r2SCAN gives Sr4PdPt3 (No. 25) (remark: metallic, and in good metals electrons carry most of the heat) a K/G of 2.11, a longitudinal speed of sound of 3.22 km/s, a shear wave velocity of 1.74 km/s, an average sound speed v_avg of 1.94 km/s, a Debye temperature θD of 193 K and a glass limit of κ_lat of 0.42 W/(m K).